crystal & space group & method & average electron speed at the Fermi level [10⁵ m/s] \\
\hline
SrCd2Ag & P4/mmm & PBE+D4 & 5.660 \\